formula & theory & remark & log10(k$_{1}$/s⁻¹), forward step, T = 200 °C & log10(k$_{1}$/s⁻¹), forward step, T = 300 °C & log10(k$_{1}$/s⁻¹), forward step, T = 400 °C & log10 of the reverse rate coefficient in s⁻¹ per surface site at 300 °C, for unit coverages of the reacting species \\
\hline
elementary step CH$_{3}$CHC(O)CHCCHCHC* + * → CH$_{3}$CHC(O)CHC* + CHCHC* on Ru(0001) & harmonic transition-state theory on optB88-vdW//rev-vdW-DF2 & the same calculation in rev-vdW-DF2 missed its lab check on barriers & 2.0 & 4.0 & 5.4 & 5.5 \\
the reaction MoOF2* → MoF2* + O* on Mo(321) & harmonic transition-state theory on optB88-vdW//rev-vdW-DF2 & the same calculation in rev-vdW-DF2 missed its lab check on barriers & 7.4 & 8.4 & 9.0 & 6.5 \\